First-principles data

compound & space group & theory & volume [Å³ per atom] \\
\hline
SiSeS & C2/m & r2SCAN+rVV10 & 26.3 \\